Calculated properties

[r2SCAN+U] CaCrO(AsO4) (space group C2/c): degree of spin polarisation of a current flowing in the best direction = 0.0 %, maximum altermagnetic spin splitting = 0.00 eV, avg. altermagnetic splitting ΔE_avg = 0.000 eV, stabilization energy of the best altermagnetic state over the best non-altermagnetic state = -2.0 meV per magnetic atom
[r2SCAN+U] As2 Co2 O7 (space group No. 8): degree of spin polarisation of a current flowing in the best direction = 0.0 %, maximum altermagnetic spin splitting = 0.00 eV, avg. altermagnetic splitting ΔE_avg = 0.000 eV, stabilization energy of the best altermagnetic state over the best non-altermagnetic state = -1.6 meV per magnetic atom
[r2SCAN+U] sodium iron zirconium fluoride (NaFeZr₂F₁₁) (space group No. 12): degree of spin polarisation of a current flowing in the best direction = 0.0 %, maximum altermagnetic spin splitting = 0.00 eV, avg. altermagnetic splitting ΔE_avg = 0.000 eV
[r2SCAN] chromium vanadium fluoride (Cr₂VF₆) (space group No. 14): degree of spin polarisation of a current flowing in the best direction = 0.0 %, maximum altermagnetic spin splitting = 0.00 eV, avg. altermagnetic splitting ΔE_avg = 0.000 eV, stabilization energy of the best altermagnetic state over the best non-altermagnetic state = -4.9 meV per magnetic atom
[r2SCAN] cesium iron sulfide (CsFeS₂) (space group No. 71): degree of spin polarisation of a current flowing in the best direction = 0.0 %, maximum altermagnetic spin splitting = 0.00 eV, avg. altermagnetic splitting ΔE_avg = 0.000 eV
[r2SCAN+U+rVV10] trirutile-type LiV₂F₆: degree of spin polarisation of a current flowing in the best direction = 0.0 %, maximum altermagnetic spin splitting = 0.00 eV, avg. altermagnetic splitting ΔE_avg = 0.000 eV, stabilization energy of the best altermagnetic state over the best non-altermagnetic state = -45.6 meV per magnetic atom
[r2SCAN] Ni2In-type MnNiGe: degree of spin polarisation of a current flowing in the best direction = 0.0 %, maximum altermagnetic spin splitting = 0.00 eV, avg. altermagnetic splitting ΔE_avg = 0.000 eV, stabilization energy of the best altermagnetic state over the best non-altermagnetic state = -104.7 meV per magnetic atom
[r2SCAN] lithium manganese fluoride (LiMn₂F₅) (space group No. 121): degree of spin polarisation of a current flowing in the best direction = 0.0 %, maximum altermagnetic spin splitting = 0.00 eV, avg. altermagnetic splitting ΔE_avg = 0.000 eV, stabilization energy of the best altermagnetic state over the best non-altermagnetic state = -0.5 meV per magnetic atom